Computed values

WC gives substitutional Fe on the Ru site in Sn2Ru (I4/mcm) (dopant: Fe, 25%) a density of states within about 0.4 eV of the Fermi level of 0.676 states/eV per atom, a spin polarisation near the Fermi level of -19.84 %, a net spin moment of the cell of 2.222 μB and a largest spin moment on one atom of 2.055 μB.
r2SCAN+D3(BJ)-ATM predicts that a neutral Zr vacancy (3-fold site) in AlZr4N2 (Cmcm) (supercell of 28 atoms) has a density of states within about 0.4 eV of the Fermi level of 0.378 states/eV per atom.
HISS predicts that VMo3S7Te (Pm) has a density of states within about 0.4 eV of the Fermi level of 0.210 states/eV per atom.
HSE12s gives ordered ScAs0.5Sb0.5 (P4/mmm) a density of states within about 0.4 eV of the Fermi level of 0.094 states/eV per atom.
r²SCAN predicts that a neutral In-on-Au antisite defect in In2AuBaGe (I4mm) (supercell of 25 atoms) has a density of states within about 0.4 eV of the Fermi level of 0.295 states/eV per atom.
GGA-PBEsol predicts that a neutral Si vacancy (site 4 of 6) in Si8C7Ge (Pmm2) (supercell of 32 atoms) has a density of states within about 0.4 eV of the Fermi level of 0.160 states/eV per atom.
GGA-PBEsol gives substitutional Hf on the Cr site in L12 Pt3Cr (Pm-3m) (sublattice concentration 1/8) a density of states within about 0.4 eV of the Fermi level of 1.033 states/eV per atom, a spin polarisation near the Fermi level of 59.68 %, a net spin moment of the cell of 18.76 μB and a largest spin moment on one atom of 2.811 μB.
optB86b-vdW predicts that a neutral Mg vacancy in ScMgS2 (R-3m) (supercell of 28 atoms) has a density of states within about 0.4 eV of the Fermi level of 0.399 states/eV per atom.
rev-vdW-DF2 gives a neutral Y vacancy (next to 10 Al, 2 Au, 3 Pd and 2 Y) in Al4AuPdY2 (Amm2) (supercell of 32 atoms) a density of states within about 0.4 eV of the Fermi level of 0.403 states/eV per atom.
r²SCAN predicts that a neutral Sc vacancy in V3ScB8 (P6/mmm) (supercell of 48 atoms) has a density of states within about 0.4 eV of the Fermi level of 0.301 states/eV per atom.
GGA-PBEsol predicts that a neutral La self-interstitial in IrLa2 (P-3m1) (supercell of 27 atoms) has a density of states within about 0.4 eV of the Fermi level of 0.978 states/eV per atom.
r2SCAN-L predicts that substitutional Sn on the In site in InTi2N (P63/mmc) (sublattice concentration 1/8) has a density of states within about 0.4 eV of the Fermi level of 0.548 states/eV per atom.